Within PBE, ordered Ge0.5Si0.5O2 (P2_1/c, #14) is found to have an a-axis lattice constant of 5.157 Å, a b lattice parameter of 4.356 Å, a cell length c of 5.156 Å, a ρ_calc of 5.184 g/cm^3, a ⟨dNN⟩ of 1.794 Å and a lattice angle β of the conventional cell of 114.3 degrees.